Simulation summary

Compound  Space group  Theory  Result  lab value
Rh3S4  C2/m  r2SCAN  crystallographic density Dx 6.37 g/cm^3; E_compound − E_competing phases 88 meV atom⁻¹; cohesive energy 4.55 eV atom⁻¹; N(EF) 0.36 per eV per atom  -
SrRh2Si2  I4/mmm  r2SCAN  crystallographic density Dx 6.46 g/cm^3; E_compound − E_competing phases -108 meV atom⁻¹; cohesive energy 5.39 eV atom⁻¹; N(EF) 0.26 per eV per atom  -
Ba2PdO3  No. 71  r2SCAN  crystallographic density Dx 6.78 g/cm^3; E_compound − E_competing phases -72 meV atom⁻¹; cohesive energy 4.98 eV atom⁻¹  -
kyawthuite (BiSbO4)  -  r2SCAN  crystallographic density Dx 8.31 g/cm^3; E_compound − E_competing phases -73 meV atom⁻¹; cohesive energy 4.21 eV atom⁻¹  -
SrPdP  No. 194  r2SCAN  crystallographic density Dx 5.64 g/cm^3; N(EF) 0.45 per eV per atom  -
AgSb5Te4  No. 166  r²SCAN+rVV10  crystallographic density Dx 6.99 g/cm^3; E_compound − E_competing phases 77 meV atom⁻¹; cohesive energy 2.73 eV atom⁻¹; N(EF) 0.50 per eV per atom  -
monoclinic ZnWO4  -  r2SCAN  crystallographic density Dx 7.91 g/cm^3; E_compound − E_competing phases -54 meV atom⁻¹; cohesive energy 5.61 eV atom⁻¹  density = 7.87 g/cm³
SnBrCl  P3m1  r2SCAN  crystallographic density Dx 3.85 g/cm^3; E_compound − E_competing phases 72 meV atom⁻¹; cohesive energy 2.89 eV atom⁻¹  -
CsPdTe2  No. 64  r²SCAN+rVV10  crystallographic density Dx 5.65 g/cm^3; E_compound − E_competing phases 36 meV atom⁻¹; cohesive energy 3.29 eV atom⁻¹  -
ThTi2O6  C2/c  r2SCAN  crystallographic density Dx 6.43 g/cm^3; E_compound − E_competing phases 2 meV atom⁻¹; cohesive energy 7.21 eV atom⁻¹  density = 6.462 g/cm³ (α, synthetic, flux method, X-ray diffraction)
CaHg2  P6/mmm  r2SCAN  crystallographic density Dx 9.69 g/cm^3; E_compound − E_competing phases -37 meV atom⁻¹; cohesive energy 1.53 eV atom⁻¹; N(EF) 0.42 per eV per atom  -
Ca2GaSeBr5  No. 156  r²SCAN+rVV10  crystallographic density Dx 3.82 g/cm^3; E_compound − E_competing phases 34 meV atom⁻¹; cohesive energy 3.72 eV atom⁻¹  -
Rb2MoO3(SeO3)  No. 160  r2SCAN  crystallographic density Dx 4.58 g/cm^3; E_compound − E_competing phases 84 meV atom⁻¹; cohesive energy 4.43 eV atom⁻¹  -
chalcopyrite-type ZnSiP2  -  r2SCAN  crystallographic density Dx 3.42 g/cm^3  density = 3.39 g/cm³ (X-ray)
NaTaTe2  No. 11  r²SCAN+rVV10  crystallographic density Dx 7.65 g/cm^3; cohesive energy 4.25 eV atom⁻¹; N(EF) 0.222 per eV per atom  -
Ac2MgZrO6  No. 11  r2SCAN  crystallographic density Dx 7.90 g/cm^3; E_compound − E_competing phases 26 meV atom⁻¹; cohesive energy 6.72 eV atom⁻¹  -
Li2CdMnF6  No. 146  r²SCAN+U  crystallographic density Dx 4.34 g/cm^3; E_compound − E_competing phases 34 meV atom⁻¹  -
SrRu2Ge2  No. 139  r2SCAN  crystallographic density Dx 7.50 g/cm^3; E_compound − E_competing phases -101 meV atom⁻¹; cohesive energy 4.98 eV atom⁻¹; N(EF) 0.36 per eV per atom  -
Ta2NSe2  No. 164  optB86b-vdW  crystallographic density Dx 10.28 g/cm^3; E_compound − E_competing phases 94 meV atom⁻¹; N(EF) 0.36 per eV per atom  -
In4Te4SeS  P1  r²SCAN+rVV10  crystallographic density Dx 5.36 g/cm^3; E_compound − E_competing phases 24 meV atom⁻¹; cohesive energy 3.13 eV atom⁻¹  -
Ra2SrCl6  Immm  r²SCAN+rVV10  crystallographic density Dx 4.27 g/cm^3; E_compound − E_competing phases 28 meV atom⁻¹; cohesive energy 4.39 eV atom⁻¹  -
Ce3Te4  No. 220  r2SCAN  crystallographic density Dx 6.81 g/cm^3; E_compound − E_competing phases -8 meV atom⁻¹; cohesive energy 4.77 eV atom⁻¹; N(EF) 1.20 per eV per atom  -
IrBe2  No. 139  r2SCAN  crystallographic density Dx 11.58 g/cm^3; E_compound − E_competing phases 46 meV atom⁻¹; cohesive energy 5.47 eV atom⁻¹; N(EF) 0.19 per eV per atom  -
LiSrN  P42/mmc  r2SCAN  crystallographic density Dx 3.34 g/cm^3; E_compound − E_competing phases -16 meV atom⁻¹; cohesive energy 3.33 eV atom⁻¹  -